First-principles data

According to PBEsol on HSE06 geometries, Mn_Ga in zinc-blende gallium monophosphide (charge 0, spin 2, about C3v symmetry, nucleus: P with 4 Ga at 2.36 Å, 5.98 Å from the atom with the most spin, mean of 3 alike) (remark: the isotropic part lacks core polarization; in a test radical the isotropic part was over 25% off the all-electron value) has an A_iso(³¹P) of 3.04 MHz and a dipolar ³¹P hyperfine coupling T (A∥ = A_iso + 2T) of -1.38 MHz.
At the HSE06 ΔSCF on r2SCAN+rVV10 geometries level, a Zn atom (in C2H5Zn; bonded to C, and to 3 O of the surface) of the adsorbed product of the step O-H* + ZnEt2 → O-ZnEt* + C2H6 on hydroxylated m-HfO₂(001) at a bridging OH coverage of 7.6 nm⁻² (coverage 0.95 per nm²) (remark: its lab check passed, but had no case like this; its calibration, in a metal, may not carry over; the product may have lower forms) shows a Zn 2p3/2 core-level binding energy (CLBE, from the surface's pre-adsorption vacuum level, aligned to one measured peak) of 1026.41 eV.
At the r2SCAN+rVV10 on rescaled r2SCAN geometries level, Pᵢ in hexagonal titanium [P6₃/mmc] (most stable site, P next to 6 Ti, P taken from P2 gas) (remark: not checked against measurements) shows an E_sol (no ZPE) of -2.26 eV and a dissolution energy with r2SCAN zero-point correction of -2.21 eV.
According to r2SCAN + T-matrix and Boltzmann transport, Hᵢ in zinc-blende gallium(III) antimonide [F4̄3m] (charge +1, no free-carrier scattering, 1e20 defects/cm³) (remark: this method missed its lab check on dopants that give free carriers; the defect's scattering is probably a little low; rough, as an atom is too loosely held to be harmonic) has a κL reduction at 300 K of 29 % and a defect contribution to the thermal resistivity at 300 K of 11 m K/kW.
At the harmonic transition-state theory on rev-vdW-DF2 level, the reaction HI* → H* + I* on Si-terminated NbSi2(10-12) precovered with 9.8 Si per nm² (1.53 nm² cell) (remark: this method missed its lab check on clean surfaces' barriers; no saddle, as the path falls straight to the products) shows a log10 kb (s⁻¹ per site, unit coverages) at 300 °C of -0.3 and a log10 of the reactive sticking probability at 300 °C of -0.1.
According to rev-vdW-DF2, the reaction CH3* → CH2* + H* on Ru/Si-terminated CsCl-type RuSi(110) precovered with 8.2 CH3 per nm² (0.97 nm² cell) (remark: the surface itself rearranges; the layer rearranges into a higher form than its reference, and a lower one may exist) has a transition-state C–H bond length for the bond being broken of 1.59 Å, an abs(ν_imag) at the TS, rigid slab of 638 cm⁻¹, a net Bader charge of the adsorbate at the transition state of -0.85 e and a ZPE correction to Ea,fwd of -0.14 eV.
According to LC-ωPBE-D3(BJ)/SMD//B3LYP-D4 with no outer waters, the aqueous conversion of [Cd(C4H5O6)(H2O)6]⁺ (capped trigonal prismatic, singlet, ligand bound by 1 carboxyl O, protonated at alcohol O ×2 and carboxyl O) to [Cd(C4H5O6)(H2O)5]⁺ (octahedral, singlet, ligand bound by 1 carboxyl O, protonated at alcohol O ×2 and carboxyl O) (balanced by liquid water; ligand, in any protonation state: L-tartrate) (remark: not checked against measurements) has a standard-state Gibbs free energy change (25 °C) of -22.6 kJ mol⁻¹.
According to HSE06, Ru_Zr in monoclinic zirconium oxide (charge -1, spin 1/2, about C1 symmetry, nucleus: O with 1 Ru at 2.00 Å and 2 Zr at 2.05 to 2.08 Å, 2.0 Å from the atom with the most spin) has a ¹⁷O isotropic hyperfine coupling constant of 0.34 MHz, a ¹⁷O dipolar hyperfine coupling T (A∥ = a_iso + 2T) of -4.87 MHz, a ¹⁷O quadrupole coupling constant of -3.58 MHz, an electric field gradient asymmetry parameter of 0.61, a Voronoi atomic spin population ρ of 0.019 electrons and an integrated p spin density inside the atomic PAW sphere of 0.008 electrons.
At the optB88-vdW//rev-vdW-DF2 level, the reaction MoH2Cp2* → MoH2(cyclo[CCHCHCHCH])(Cp)* + H* on Mo(321) precovered with 10.8 NH per nm² (1.67 nm² cell) (remark: the same calculation in rev-vdW-DF2 missed its lab check on clean surfaces' barriers) shows an apparent activation energy relative to the gas-phase reactant of 0.71 eV.
According to r2SCAN+rVV10, the etch step (*Ge)GeH3 + HF(g) → *GeH + GeH3F(g) (HF breaking the last Ge-Ge back bond) on Ge(111), with one H on each top Ge atom (1.25 nm² cell) (remark: its k-points omit Γ, so the gap may be too wide) has a slab LUMO energy vs. vacuum after reaction, with any gas-phase product removed of -3.20 eV.
At the HSE06 level, the (Ga_Al + N_O) complex in α-aluminium oxide [R3̄c] (charge 0, spin 1/2, about C1 symmetry, nucleus: O with 4 Al at 1.87 to 2.02 Å, 2.66 Å from the atom with the most spin) shows a smallest-magnitude principal value of the ¹⁷O hyperfine tensor of -8.00 MHz, a ¹⁷O principal hyperfine coupling constant (middle by magnitude) of -8.02 MHz, a ¹⁷O A-tensor eigenvalue of largest magnitude of -30.4 MHz and a core-polarization contribution to the ¹⁷O isotropic hyperfine coupling constant of 5.81 MHz.
At the HSE06 on r2SCAN geometries level, an O atom (bonded to 1 In, 1 Ga and 2 Zn at 1.88 to 2.35 Å) in amorphous oxide with a metal composition of In:Ga:Zn = 3:1:1 (defect-free, quenched sample 7) (remark: such values missed their lab check; a learned potential made the glass) shows a ¹⁷O NMR quadrupolar coupling parameter C_Q of -2.93 MHz.
At the PBEsol on HSE06 geometries level, a Si vacancy (charge -2; 2.0 Å into the Si from the interface; nearest its centre are Si at 1.0 Å, Si at 2.1 Å and Si at 2.1 Å) in a stack of coherent epitaxial Si₀.₅Ge₀.₅ film on Si(001) (remark: atoms' shifts narrowly missed their lab check; one small model of the interface) shows a defect-induced initial-state Si 2p core-level shift for one atom 1.0 Å from the defect center of 0.40 eV, an initial-state Si 2p core-electron binding energy shift (ΔCEBE) induced by the defect on one atom lying 2.1 Å from its centre, the lower in value of 2 classes at that radius of -0.55 eV, an initial-state Si 2p core-level shift (CLS) in binding energy due to the defect for a single atom at 2.1 Å from its centre (higher in value of 2 inequivalent sites there) of -0.43 eV, a defect-induced initial-state Si 2p core-level shift for one atom 2.2 Å from the defect center of -0.51 eV, a defect-induced initial-state Si 2p core-level shift for one atom 3.4 Å from the defect center of -0.36 eV and a defect-induced initial-state Ge 2p core-level shift for one atom 3.5 Å from the defect center of -0.83 eV.
At the HSE06 ΔSCF level, an O atom (bonded to 2 Hf at 2.05 to 2.21 Å and 2 Zr at 2.14 to 2.83 Å; 4.9 Å from the defect's centre; 2.8 Å into the amorphous Hf0.5Zr0.5O2 from the interface) at an O vacancy (charge +2; 5.6 Å into the amorphous Hf0.5Zr0.5O2 from the interface) in a stack of amorphous Hf0.5Zr0.5O2 on amorphous SiO2 (remark: atoms' shifts narrowly missed their lab check; one small model of the interface; includes a wider rearrangement of the stack) shows an O 1s binding energy shift with respect to the same atom without the defect of 0.27 eV.
At the r2SCAN level, (101̄0) cleavage through a layer of substitutional Pd on Ta sites in hexagonal tantalum(III) nitride [P6̄m2] (WC-type structure, 2.95 Pd per nm² or 1 per 4 primitive cells of the plane, neutral cell, cut between atomic planes 1.70 Å apart, with N outermost on one side and Ta on the other) (remark: r2SCAN probably overstates the clean faces' magnetism) shows a rigid-body separation energy E_sep at a crack opening of 0.25 Å of 0.513 J/m^2, a rigid-body separation energy E_sep at a crack opening of 0.45 Å of 1.305 J/m^2, a rigid-body separation energy E_sep at a crack opening of 0.5 Å of 1.519 J/m^2, a rigid-body separation energy E_sep at a crack opening of 0.65 Å of 2.154 J/m^2, a rigid-body separation energy E_sep at a crack opening of 0.9 Å of 3.088 J/m^2 and a rigid-body separation energy E_sep at a crack opening of 1.4 Å of 4.149 J/m^2.
According to PBE0-D3(BJ)//ωB97X-D3(BJ), the reactant complex of the gas-phase ligand exchange MoHCl3 + AlH3 → MoH2Cl2 + AlH2Cl (triplet) (remark: not checked against measurements) has an enthalpy change from the free reactants at 298 K of -101.9 kJ mol⁻¹.
According to r2SCAN molecular dynamics, a recoiling Ga atom in GaN [P63mc] (wurtzite structure, bonded to 4 N, 192-atom cell at 0 K, kicked along [-0.7 1 -0.3 0.12], 50° from pointing at a bonded neighbour, on a line that passes 0.8 Å from the Ga atom 3.1 Å ahead) has a peak kinetic energy of the most energetic secondary recoil for a primary recoil of 11.9 eV of 2.5 eV, a peak kinetic energy of the most energetic secondary recoil for a primary recoil of 14.3 eV of 2.6 eV, a peak kinetic energy of the most energetic secondary recoil for a primary recoil of 17.2 eV of 3.1 eV, a peak kinetic energy of the most energetic secondary recoil for a primary recoil of 20.6 eV of 4.0 eV, a peak kinetic energy of the most energetic secondary recoil for a primary recoil of 24.8 eV of 5.2 eV and a peak kinetic energy of the most energetic secondary recoil for a primary recoil of 29.7 eV of 6.5 eV.
At the r2SCAN+rVV10 level, a C atom (in C6H19AlN3; bonded to 3 H and N; C-N 1.45 Å; one of 4 alike) of reacted Al(NMe2)3 (turned into C6H19AlN3 (with H from the slab, on O)) on Si(100)(2×1) with 0.5 ML OH and 0.5 ML H paired on each dimer, with OH confined to one side of the row (coverage 0.85 per nm²) (remark: the surface is metastable, as it has a lower form; other products may be lower) shows a shortest C-H bond distance of 1.09 Å, a longest C–H bond length of 1.10 Å and a height h above the top non-H atom of the adsorbate-free slab of 2.4 Å.
According to rev-vdW-DF2, adsorbed CH₂CH₂I on Ru(0001) with preadsorbed I at 4.9 atoms/nm² (1.02 nm² cell) (remark: this method missed its lab check on clean surfaces; an adsorbed state may be short-lived) has an E_form (ref. CH₄(g), HI(g), H₂(g)) of 1.36 eV.
According to B2GP-PLYP-D3(BJ)//ωB97X-D3(BJ), the polar dissociation channel e⁻ + MoO₂Cl₂(THF)(g) → MoOCl₂(THF)⁺(g) + O⁻(g) + e⁻ (thf: tetrahydrofuran) (remark: not checked against measurements) has a thermodynamic threshold energy at 0 K of 11.58 eV.
At the HSE06 level, the (In_Zn + N_O) complex in B4 zinc monoxide (in its lowest form at each charge) (remark: not checked against measurements) shows a lowest principal value of the elastic dipole tensor for q = +1, EF = E_VBM (positive = expansive) of 5.6 eV, an elastic dipole tensor, middle principal component, q = +1, EF at VBM, positive if the defect expands the lattice of 10.4 eV and a most positive principal value of the elastic dipole tensor for charge state +1, Fermi level pinned at the VBM (positive for an expansive defect) of 10.9 eV.
According to LAK on r2SCAN geometries, an O atom (bonded to 2 In and 2 Zn; 3.72 Å from the defect) at interstitial H (charge -1; as a hydroxyl; nearest metals Zn at 2.2 Å, Zn at 2.4 Å, Ga at 2.4 Å, Zn at 2.7 Å and Zn at 2.8 Å) in amorphous In-Ga-Zn oxide (In:Ga:Zn = 1:3:6) (remark: such values missed their lab check; a learned potential made the glass; metals trap two of the electrons, and in HSE06 such forms are almost never as stable as charge +1; includes a lasting rearrangement of the glass) has a ¹⁷O NMR quadrupolar coupling parameter C_Q of 1.11 MHz.
According to PBEsol, Mg segregated to the coincidence interface between Cu(111) and W(110) (one solute atom per 1.11 nm², matched at 10:8 surface cells, rotated by 5.3°, W strained by -0.3% and -2.3%) (remark: the same calculation in r2SCAN missed its lab check; an idealized interface, with no sites tried inside the W; the conductor would break within itself first) has a Rice-Wang strengthening energy per solute atom (positive = strengthening, negative = embrittling), solute remaining on the W surface of -0.47 eV.
According to HSE06 on r2SCAN geometries, the As vacancy at the As core of the 60° perfect dislocation in cubic gallium monoarsenide [F4̄3m] (Burgers vector 1/2⟨110⟩, line along ⟨110⟩, glide plane (111), core structure: glide set, with a 5/7 ring and a single period, one defect per 16.0 Å of line) (remark: not checked against measurements; includes the potential of a charged line, which depends on the cell) has a (+1/0) transition level above the bulk valence band maximum for the defect at the dislocation core of 0.59 eV and a (0/-1) transition level above the bulk valence band maximum for the defect at the dislocation core of 0.59 eV.